Computed values

At the PBEsol level, the hafnium tantalum silicide Hf2TaSi2 in P4/mbm shows a ΔHf of -0.85 eV/atom. According to r2SCAN+rVV10, Mg5Sc10HfZrTe21Se3 in P3m1 (no spin) has a ΔHf of -1.31 eV/atom. At the r2SCAN level, the molybdenum osmium aluminum silicide MoOsAlSi2 in I4mm shows a ΔHf of -0.41 eV/atom. According to r2SCAN, CsNb3O8 in Cmcm has a ΔHf of -2.85 eV/atom. According to r2SCAN+rVV10, CsAuIn4 in P4/nmm has a ΔHf of -0.25 eV/atom. At the r2SCAN level, the silver bismuth sulfide AgBiS2 in Pnma shows a ΔHf of -0.30 eV/atom. In experiments on AgBiS2 (phase not stated), the formation enthalpy is -118.6 kJ/mol, or -0.3073 eV/atom (298 K, EMF). At the r2SCAN level, the bismuth magnesium tantalum oxide BiMgTaO6 in P42nm shows a ΔHf of -2.24 eV/atom. At the r2SCAN+U level, the strontium copper oxide SrCu2O3 in Cmmm shows a ΔHf of -1.59 eV/atom. At the r2SCAN level, Bi12SnO20 in I23 shows a ΔHf of -1.33 eV/atom. At the r2SCAN level, Ba2O(O2) in Pbcn shows a ΔHf of -2.28 eV/atom. According to r2SCAN, the scandium ruthenium boride ScRuB2 in Pnma (no spin) has a ΔHf of -0.76 eV/atom. At the r2SCAN+U+rVV10 level, the gadolinium copper oxide Gd2CuO4 in I4/mmm shows a ΔHf of -2.96 eV/atom. At the r2SCAN+rVV10 level, Zr2HTe in P4/nmm shows a ΔHf of -0.74 eV/atom. At the r2SCAN+rVV10 level, Zn2InGa2As3Te2 in Imm2 shows a ΔHf of -0.43 eV/atom. According to r2SCAN, the barium ruthenium oxide Ba5Ru4O15 in R-3m has a ΔHf of -2.07 eV/atom. At the r2SCAN+U level, the copper vanadium oxide CuVO3 in Imma shows a ΔHf of -1.71 eV/atom.